First-principles data

| formula | symmetry | theory | shear modulus (VRH average) [GPa] | E_VRH [GPa] | Voigt-Reuss-Hill Poisson ratio ν_VRH | polycrystalline longitudinal elastic wave velocity v_l [km s⁻¹] | transverse wave speed c_T in a polycrystalline solid [km s⁻¹] | Debye temperature from elastic wave velocities [K] |
|---|---|---|---|---|---|---|---|---|
| BaLi2SiS3Se | P1, triclinic | MACE-MPA-0 (machine-learned potential) | 20.94 | 53.87 | 0.286 | 4.684 | 2.562 | 298.8 |